Mg$_2$Zn$_8$Se$_2$Te$_3$S$_5$ (space group Pm) | DFT-PBEsol | hole mass (harmonic mean over directions): 0.299 m_e | energy of mixing from MgZn4SeTe4 and MgZn4SeS4 in the R3m structure: 5.503 meV/atom
Mo$_4$S$_2$Te$_5$Se (space group Pm) | r²SCAN+rVV10 | hole mass (harmonic mean over directions): 1.715 m_e | shear modulus (Hill average): 29.81 GPa | Young's modulus (Hill average): 72.54 GPa | energy of mixing from Mo2STe3 and Mo2SSe3 in the Pmn21 structure: 0.634 meV/atom | Poisson's ratio (Hill average): 0.217